Computed values

- strontium indium sulfide [Fddd]: r2SCAN and r2SCAN+rVV10 highest polar longitudinal frequency 364 cm-1